1. orthorhombic NH4CoPO4·H2O [Pnma]: r²SCAN+U+rVV10 average electron effective mass 33.00 mₑ